[DFT-HSE06] Gd2Pd2O5 (space group No. 84): computed smallest direct gap = 3.09 eV
[DFT-r2SCAN] wurtzite-derived beta-CuGaO2: average Bader charge of Cu = 0.69 e, average Bader charge of Ga = 1.91 e, average Bader charge of O = -1.30 e
[DFT-r2SCAN] Mn4Co8GaSi3 (space group R-3m): occupation n_4p per Ga atom = 2.7, occupied Ga 4p band centre relative to E_F = -3.87 eV, occupation n_3p per Si atom = 3.2, occupied Si 3p band centre relative to E_F = -4.69 eV
[r²SCAN+rVV10] Fr2EuAgBr6 (space group No. 225): bare Drude plasma energy = 0.99 eV, position of the lowest plasmon resonance = 0.96 eV, width of the transparent window on the high-energy side of the plasmon = 0.00 eV, solar absorptance of an opaque sample = 90 %, daylight transmittance of a 10 nm film = 97 %, average imaginary part of the interband relative permittivity (800–2500 nm) = 2.0
[DFT-r2SCAN] Y5Si4 (space group No. 14): formation energy = -0.83 eV/atom
[r²SCAN + SOC] Sb2Se3 (space group No. 43): band gap E_g including spin-orbit coupling (r2SCAN) = 0.18 eV [lab value: Sb2Se3 (Pnma): band gap = 1.2 eV (300 K)]
[DFT-r2SCAN] Cr2Pd9Bi (space group No. 123): absolute value of the spin moment μ_S at the Cr site (SOC included) = 3.42 Bohr magnetons
[DFT-r2SCAN] YPt8Sb2 (space group No. 12): volume-specific absorption cross-section σ_abs/V of a small sphere in H₂O (400–700 nm) = 16 μm²/μm³, volume-specific absorption cross-section σ_abs/V of a small sphere in H₂O (700–1350 nm) = 4.2 μm²/μm³
[DFT-r2SCAN] NaLiB4O7 (space group Fdd2): elastic shear modulus = 46.0 GPa, Young's modulus = 112 GPa, Poisson's ratio σ = 0.22, volumetric mass density = 2.57 g/cc, modulus of hydrostatic compression = 64.0 GPa, universal anisotropy index A^U = 1.3 [lab value: density = 2.563 g/cm³ (calculated from X-ray cell, X-ray diffraction)]
[DFT-r2SCAN] LiCa2NpO6 (space group No. 146): computed E_g^dir (with SOC) = 1.10 eV
[DFT-r2SCAN] MgRh2Zn2 (space group C2/m): average Bader charge of Mg = 1.60 e, average Bader charge of Rh = -0.92 e, average Bader charge of Zn = 0.12 e
[DFT-r2SCAN] Mg2NiPdGe2 (space group No. 72): mean atomic volume = 16.6 Å³ per atom
[DFT-r2SCAN] Sr2Cu4Sn3Ge (space group No. 115): Im ε_inter at ħω = 3 eV = 9.0, Im ε_inter at ħω = 5 eV = 6.4
[r²SCAN+rVV10] C28H46Mn (space group P-1): electron density-of-states effective mass = 14 m_0, CB effective density of states at 300 K = 1.3e+21 per cm³, separation between the lowest conduction band and the next one of the same spin = 1.78 eV, separation between the spin-up and spin-down conduction band minima = 1.28 eV, m*_DOS,h = 12 m_0, N_v at 300 K = 1.1e+21 per cm³
[DFT-r2SCAN] Sr3Ag3Au2 (space group Cmcm): DOS at the Fermi level = 0.37 per eV per atom
[DFT-r2SCAN] YCuP2 (space group P4/nmm): Im ε_inter at ħω = 0.5 eV = 21, Im ε_inter at ħω = 0.75 eV = 21, Im ε_inter at ħω = 1 eV = 12, Im ε_inter at ħω = 1.25 eV = 10, Im ε_inter at ħω = 1.5 eV = 12, Im ε_inter at ħω = 2 eV = 11
[r²SCAN+U] Ba2CuCr2F14 (space group No. 15): net magnetic moment μ = 0.16 μB/atom
[r²SCAN shifted to the HSE06 gap] RuAsTe (space group No. 14): refractive index at 589 nm for light polarized along b = 4.86, RI at 589 nm (vibration direction 46° from a) = 4.94, 589 nm refractive index for polarization 22° off the c-axis = 5.45
[r²SCAN+U+rVV10] NiFe2Br8 (space group No. 12): mean atomic volume = 29.2 Å³ per atom
[DFT-r2SCAN] Hf2TiCu4Si4 (space group No. 71): average Bader charge of Hf = 1.60 e, average Bader charge of Ti = 1.35 e, average Bader charge of Cu = -0.45 e, average Bader charge of Si = -0.69 e
[r²SCAN+rVV10] Ag2SnSe2S (space group No. 36): band-gap shift per unit pressure = 7.9 meV/GPa, computed change in band gap per unit volumetric strain = -0.37 eV, computed volume deformation potential of the minimum direct band gap = -1.82 eV, modulus of hydrostatic compression = 46.1 GPa
[DFT-r2SCAN] In2GaSn2 (space group C2/m): density of states at the Fermi level with spin-orbit coupling = 0.46 per eV per atom
[r²SCAN+rVV10 shifted to the HSE06 gap] Cs4AtCl3 (space group No. 65): real part of the refractive index for E ∥ a at 589 nm = 1.68, refractive index at 589 nm for light polarized along b = 1.67, refractive index for 589 nm light polarised parallel to the c-axis = 1.67
[DFT-r2SCAN] LaTcSiN (space group P4/nmm): reflectance dip wavelength = 530 nm, minimum reflectance of the dip = 40 %
[r²SCAN+rVV10] CsKTe (space group P4/nmm): formation energy = -1.25 eV/atom
[r²SCAN+U] Sr2MnPdO6 (space group No. 166): VB1–VB2 splitting in the spin channel of the VBM = 0.01 eV
[DFT-r2SCAN] V2ZnGa (space group No. 123): V_zz(V) = -0.90 ×10²¹ V/m², EFG asymmetry parameter η at the V site = 0.86, absolute value of the nuclear quadrupole coupling constant of vanadium = 1.13 MHz, frequency of the uppermost V NQR line = 0.222 MHz, V_zz(Zn) = -6.21 ×10²¹ V/m², EFG asymmetry parameter η at the Zn site = 0.00
[r²SCAN+rVV10] PtGa2Cl8 (space group No. 12): nearest-neighbour bond length d(Ga–Cl) = 2.11 Å, nearest-neighbour bond length d(Pt–Cl) = 2.31 Å
[DFT-r2SCAN] Y6MnSn2S14 (space group No. 143): mean atomic volume = 22.1 Å³ per atom
[DFT-r2SCAN] BaNb2O3(AsO4)2 (space group No. 166): average Bader charge of Ba = 1.70 e, average Bader charge of Nb = 2.98 e, average Bader charge of As = 2.88 e, average Bader charge of O = -1.22 e
[DFT-r2SCAN] Bi2WO6 (space group No. 29): mean Bader basin volume V_Bader of Bi = 18.5 Å3, mean Bader basin volume V_Bader of W = 9.0 Å3, mean Bader basin volume V_Bader of O = 13.1 Å3
[DFT-HSE06] KV2Br6 (space group No. 12): magnitude of the largest V magnetic moment within atomic spheres = 2.53 Bohr magnetons